First-principles data

Crystal & System & Functional & Remark & Trap level E_t − E_v (1+/2+) [eV] & Trap depth E_c − E_t (1+/2+) [eV] & Trap level E_t − E_v (0/1+) [eV] & Trap depth E_c − E_t (0/1+) [eV] \\
\hline
chalcopyrite MgSnAs₂ & Sn interstitial & r²SCAN+rVV10 with HSE06 band edges & further charges may be stable & 0.85 & 0.44 & 1.06 & 0.24 \\